Computed values

Within r2SCAN meta-GGA, an O atom (bonded to 2 Ga and 1 Zn; 3.96 Å from the defect) (the higher in shift of 2 such) at interstitial H (charge -1; as a hydroxyl; nearest metals Ga at 2.5 Å, Zn at 2.5 Å, In at 3.0 Å, In at 3.0 Å and Ga at 3.0 Å) in a-In–Ga–Zn–O with cation ratio In:Ga:Zn = 1:3:6 (remark: not checked against measurements; a learned potential made the glass; it may ionize in a larger cell; metals trap two of the electrons, and in HSE06 such forms are almost never as stable as charge +1; without the cell's charged background, about 0.2 eV higher per unit of positive charge; with the core hole its sign may differ) is found to have an initial-state contribution to the O 1s binding energy shift from the average over O atoms in the defect-free film of 0.02 eV and an O 1s binding energy shift without final-state effects, relative to the same atom in the absence of the defect of -0.19 eV.

polar orthorhombic (Pca21) Hf0.5Zr0.5O2 with Sn on 6.25% of the cation sites ((111) film at +2% biaxial strain, one quasi-random Hf15Zr15Sn2O64 cell, uniform polarization reversal with the polar and spacer layers swapping roles) was studied in DFT (PBEsol) (remark: not checked against measurements), where its total energy change on polarization reversal with the dopant configuration frozen equals 0.3 meV per formula unit and its c-axis spontaneous polarization, half the polarization change on switching equals 45.5 μC/cm².